First-principles data

Crystal & Symmetry & Case & Theory & Remark & Result & lab value \\
\hline
LiSrSb & P6₃/mmc, hexagonal & - & PBEsol & doubtful & average electronic part of the relative permittivity 10.39; n_avg (long-wavelength limit, mean over directions) 3.224 & - \\
In2H2I3Br & Fmm2 & - & r2SCAN & - & average electronic part of the relative permittivity 5.404; n_avg (long-wavelength limit, mean over directions) 2.325 & - \\
Pb3SnTi2O9 & P4mm & - & PBEsol & doubtful: it relaxed to a cell whose proportions differ from the given one's by over 8% & average electronic part of the relative permittivity 6.797; n_avg (long-wavelength limit, mean over directions) 2.607; refractive index difference ne − no -0.105 & - \\
Rb2NbSeBr3F2 & Fmm2 & - & r²SCAN+D3(BJ)-ATM & - & average electronic part of the relative permittivity 3.115; n_avg (long-wavelength limit, mean over directions) 1.765 & - \\
zircon-type LuVO₄ & - & - & PBEsol & - & average electronic part of the relative permittivity 4.494; n_avg (long-wavelength limit, mean over directions) 2.120; refractive index difference ne − no 0.195 & - \\
GeS₂ & Pna2₁, orthorhombic & lattice fixed to that of SiS₂ & r²SCAN+D3(BJ) & - & average electronic part of the relative permittivity 5.866; n_avg (long-wavelength limit, mean over directions) 2.422 & unstrained GeS2 (amorphous): refractive index 2.1635 (at 532 nm) \\
K₂SrSnTe₄ & I-42m, tetragonal & -0.75% uniaxial strain parallel to [100] & r2SCAN & doubtful & average electronic part of the relative permittivity 5.967; n_avg (long-wavelength limit, mean over directions) 2.443 & - \\
RbCsAg₃AuP₂ & Cm, monoclinic & - & r2SCAN & doubtful & average electronic part of the relative permittivity 7.502; n_avg (long-wavelength limit, mean over directions) 2.739 & - \\
Bi₆O₈S & R-3, rhombohedral & - & PBEsol & - & average electronic part of the relative permittivity 7.509; n_avg (long-wavelength limit, mean over directions) 2.740 & - \\
RbMgAsBrCl₅ & P1, triclinic & - & PBEsol & - & average electronic part of the relative permittivity 3.218; n_avg (long-wavelength limit, mean over directions) 1.794 & - \\
KNa₂H₂F & Amm2, orthorhombic & - & r2SCAN & - & average electronic part of the relative permittivity 2.455; n_avg (long-wavelength limit, mean over directions) 1.567 & - \\
MgCd₃Te₄ & Amm2, orthorhombic & - & r2SCAN & - & average electronic part of the relative permittivity 6.739; n_avg (long-wavelength limit, mean over directions) 2.596 & - \\